Calculated properties

Calculations on gaseous Cu(OtBu) (name: (tert-butoxo)copper) with binary-encounter-Bethe (BEB) theory on G0W0 levels//ωB97X-D3(BJ) (remark: not checked against measurements) yield a Maxwellian-averaged ionization rate coefficient at an electron temperature of 2 eV of 4.9e-16 m³/s, a Maxwellian-averaged ionization rate coefficient at an electron temperature of 3 eV of 3.7e-15 m³/s, a Maxwellian-averaged ionization rate coefficient at an electron temperature of 5 eV of 2.3e-14 m³/s and a Maxwellian-averaged ionization rate coefficient at an electron temperature of 10 eV of 1.2e-13 m³/s.

Calculations on gaseous SnCl3(OSiMe3) (name: trichloro(trimethylsiloxo)tin) with binary-encounter-Bethe (BEB) theory on Hartree-Fock orbitals with an ωB97M-V threshold (remark: not checked against measurements) yield a Maxwellian-averaged ionization rate coefficient at an electron temperature of 2 eV of 3.3e-16 m³/s.

Calculations on gaseous Ni(PMe3) (name: (trimethylphosphine)nickel) with binary-encounter-Bethe (BEB) theory on G0W0 levels//ωB97X-D3(BJ) (remark: not checked against measurements; a ground state's spin is unsure) yield a Maxwellian-averaged ionization rate coefficient at an electron temperature of 2 eV of 2.9e-15 m³/s, a Maxwellian-averaged ionization rate coefficient at an electron temperature of 3 eV of 1.2e-14 m³/s, a Maxwellian-averaged ionization rate coefficient at an electron temperature of 5 eV of 4.5e-14 m³/s and a Maxwellian-averaged ionization rate coefficient at an electron temperature of 10 eV of 1.7e-13 m³/s.

Calculations on gaseous GaF (name: gallium monofluoride) with binary-encounter-Bethe (BEB) theory on G0W0 levels//ωB97X-D3(BJ) (remark: not checked against measurements) yield a Maxwellian-averaged ionization rate coefficient at an electron temperature of 2 eV of 9e-17 m³/s, a Maxwellian-averaged ionization rate coefficient at an electron temperature of 3 eV of 7.7e-16 m³/s, a Maxwellian-averaged ionization rate coefficient at an electron temperature of 5 eV of 5.1e-15 m³/s and a Maxwellian-averaged ionization rate coefficient at an electron temperature of 10 eV of 2.7e-14 m³/s.

Calculations on gaseous AlH3 (name: aluminium trihydride) with binary-encounter-Bethe (BEB) theory on G0W0 levels//ωB97X-D3(BJ) (remark: not checked against measurements) yield a Maxwellian-averaged ionization rate coefficient at an electron temperature of 2 eV of 1.3e-16 m³/s, a Maxwellian-averaged ionization rate coefficient at an electron temperature of 3 eV of 1.2e-15 m³/s, a Maxwellian-averaged ionization rate coefficient at an electron temperature of 5 eV of 8.1e-15 m³/s and a Maxwellian-averaged ionization rate coefficient at an electron temperature of 10 eV of 4e-14 m³/s.

Calculations on gaseous MoF2(OH) (name: difluoro(hydroxo)molybdenum) with binary-encounter-Bethe (BEB) theory on G0W0 levels//ωB97X-D3(BJ) (remark: not checked against measurements) yield a Maxwellian-averaged ionization rate coefficient at an electron temperature of 2 eV of 2e-16 m³/s, a Maxwellian-averaged ionization rate coefficient at an electron temperature of 3 eV of 1.6e-15 m³/s, a Maxwellian-averaged ionization rate coefficient at an electron temperature of 5 eV of 1e-14 m³/s and a Maxwellian-averaged ionization rate coefficient at an electron temperature of 10 eV of 5.6e-14 m³/s.

With binary-encounter-Bethe (BEB) theory on G0W0 levels//ωB97X-D3(BJ), we obtain for gaseous ScCp3 (name: tris(cyclopentadienyl)scandium) (remark: not checked against measurements) a Maxwellian-averaged ionization rate coefficient at an electron temperature of 2 eV of 2.5e-15 m³/s, a Maxwellian-averaged ionization rate coefficient at an electron temperature of 3 eV of 1.4e-14 m³/s, a Maxwellian-averaged ionization rate coefficient at an electron temperature of 5 eV of 7.3e-14 m³/s and a Maxwellian-averaged ionization rate coefficient at an electron temperature of 10 eV of 3.2e-13 m³/s.

Calculations on gaseous Lu(OH)3 (name: trihydroxolutetium) with binary-encounter-Bethe (BEB) theory on G0W0 levels//ωB97X-D3(BJ) (remark: not checked against measurements) yield a Maxwellian-averaged ionization rate coefficient at an electron temperature of 2 eV of 2.2e-16 m³/s, a Maxwellian-averaged ionization rate coefficient at an electron temperature of 3 eV of 1.9e-15 m³/s, a Maxwellian-averaged ionization rate coefficient at an electron temperature of 5 eV of 1.3e-14 m³/s and a Maxwellian-averaged ionization rate coefficient at an electron temperature of 10 eV of 6.4e-14 m³/s.

Calculations on gaseous AsN (name: arsenic mononitride) with binary-encounter-Bethe (BEB) theory on G0W0 levels//ωB97X-D3(BJ) (remark: not checked against measurements) yield a Maxwellian-averaged ionization rate coefficient at an electron temperature of 2 eV of 1.4e-16 m³/s, a Maxwellian-averaged ionization rate coefficient at an electron temperature of 3 eV of 1.2e-15 m³/s, a Maxwellian-averaged ionization rate coefficient at an electron temperature of 5 eV of 8.2e-15 m³/s and a Maxwellian-averaged ionization rate coefficient at an electron temperature of 10 eV of 4.1e-14 m³/s.

With binary-encounter-Bethe (BEB) theory on G0W0 levels//ωB97X-D3(BJ), we obtain for gaseous V(NH2) (name: amidovanadium) (remark: not checked against measurements) a Maxwellian-averaged ionization rate coefficient at an electron temperature of 2 eV of 1.2e-15 m³/s, a Maxwellian-averaged ionization rate coefficient at an electron temperature of 3 eV of 5.5e-15 m³/s, a Maxwellian-averaged ionization rate coefficient at an electron temperature of 5 eV of 2.2e-14 m³/s and a Maxwellian-averaged ionization rate coefficient at an electron temperature of 10 eV of 8e-14 m³/s.

With binary-encounter-Bethe (BEB) theory on G0W0 levels//ωB97X-D3(BJ), we obtain for gaseous GaH3(AsH3) (name: (arsine)trihydridogallium) (remark: not checked against measurements) a Maxwellian-averaged ionization rate coefficient at an electron temperature of 2 eV of 3e-16 m³/s, a Maxwellian-averaged ionization rate coefficient at an electron temperature of 3 eV of 2.5e-15 m³/s, a Maxwellian-averaged ionization rate coefficient at an electron temperature of 5 eV of 1.6e-14 m³/s and a Maxwellian-averaged ionization rate coefficient at an electron temperature of 10 eV of 7.7e-14 m³/s.

With binary-encounter-Bethe (BEB) theory on G0W0 levels//ωB97X-D3(BJ), we obtain for gaseous SeO(OH)2 (name: dihydroxooxoselenium) (remark: not checked against measurements) a Maxwellian-averaged ionization rate coefficient at an electron temperature of 2 eV of 1.1e-16 m³/s, a Maxwellian-averaged ionization rate coefficient at an electron temperature of 3 eV of 1.1e-15 m³/s, a Maxwellian-averaged ionization rate coefficient at an electron temperature of 5 eV of 8.6e-15 m³/s and a Maxwellian-averaged ionization rate coefficient at an electron temperature of 10 eV of 5.1e-14 m³/s.

Calculations on gaseous FNO2 (name: nitryl fluoride) with binary-encounter-Bethe (BEB) theory on G0W0 levels//ωB97X-D3(BJ) (remark: not checked against measurements) yield a Maxwellian-averaged ionization rate coefficient at an electron temperature of 2 eV of 1.9e-17 m³/s, a Maxwellian-averaged ionization rate coefficient at an electron temperature of 3 eV of 2.8e-16 m³/s, a Maxwellian-averaged ionization rate coefficient at an electron temperature of 5 eV of 3e-15 m³/s and a Maxwellian-averaged ionization rate coefficient at an electron temperature of 10 eV of 2.3e-14 m³/s.

Calculations on gaseous Zr(O)H2 (name: dihydridooxozirconium) with binary-encounter-Bethe (BEB) theory on G0W0 levels//ωB97X-D3(BJ) (remark: not checked against measurements) yield a Maxwellian-averaged ionization rate coefficient at an electron temperature of 2 eV of 2.8e-16 m³/s, a Maxwellian-averaged ionization rate coefficient at an electron temperature of 3 eV of 2.3e-15 m³/s, a Maxwellian-averaged ionization rate coefficient at an electron temperature of 5 eV of 1.4e-14 m³/s and a Maxwellian-averaged ionization rate coefficient at an electron temperature of 10 eV of 6.3e-14 m³/s.

Calculations on gaseous GaMe2(NSi2H6) (name: (disilylamido)dimethylgallium) with binary-encounter-Bethe (BEB) theory on G0W0 levels//ωB97X-D3(BJ) (remark: not checked against measurements) yield a Maxwellian-averaged ionization rate coefficient at an electron temperature of 2 eV of 4.6e-16 m³/s, a Maxwellian-averaged ionization rate coefficient at an electron temperature of 3 eV of 4.1e-15 m³/s, a Maxwellian-averaged ionization rate coefficient at an electron temperature of 5 eV of 2.8e-14 m³/s and a Maxwellian-averaged ionization rate coefficient at an electron temperature of 10 eV of 1.5e-13 m³/s.

With binary-encounter-Bethe (BEB) theory on G0W0 levels//ωB97X-D3(BJ), we obtain for gaseous MoCl(CO)4 (name: tetracarbonylchloromolybdenum) (remark: not checked against measurements) a Maxwellian-averaged ionization rate coefficient at an electron temperature of 2 eV of 7.3e-16 m³/s, a Maxwellian-averaged ionization rate coefficient at an electron temperature of 3 eV of 4.9e-15 m³/s, a Maxwellian-averaged ionization rate coefficient at an electron temperature of 5 eV of 2.8e-14 m³/s and a Maxwellian-averaged ionization rate coefficient at an electron temperature of 10 eV of 1.4e-13 m³/s.